DFT results

Q: What does DFT-LDA give for InAlBAs3 [Pmn21]?
A: The formation enthalpy is -0.07 eV per atom.

Task: estimate the HSE result for Ti$_3$Mo$_2$Ni [#123] (same cell size and shape as Ti$_3$Mo$_2$Al).
Answer: electronic DOS in a window of about ±0.2 eV centered on the Fermi energy 0.858 states/eV per atom

Q: What does GGA-PBEsol give for ordered Hf$_{1.5}$Zr$_{0.5}$Al [#164]?
A: The room-temperature resistivity is 45.3 μΩ cm.

Q: What does GGA-PBEsol give for InSnBr$_3$ [#12]?
A: The formation enthalpy is -0.82 eV per atom.

Q: What does r2SCAN+SOC give for ordered Ga$_{0.75}$Al$_{0.25}$Sb$_{0.75}$As$_{0.25}$ [#6]?
A: The formation enthalpy is -0.28 eV per atom.

Q: What does GGA-PBEsol give for anatase (TiO$_2$) (applied [100]–[001] shear of +1.5%)?
A: The calculated bandgap is 2.11 eV.
As measured, unstrained TiO2 (anatase, I41/amd) has a band gap of 3.2 eV (bulk).

Q: What does SCAN+rVV10 give for MoCr$_7$ [#139] ((001) biaxial strain, ε = -1%)?
A: The V/N is 11.5 A^3/atom.

Q: What does GFN1-xTB (tight binding) give for ordered WS$_{0.75}$Se$_{1.25}$ [#156] (remark: doubtful: it relaxed to a cell whose proportions differ from the given one's by over 8%; without LO-TO splitting)?
A: The maximum zone-center phonon frequency (no LO-TO splitting) is 417 cm-1.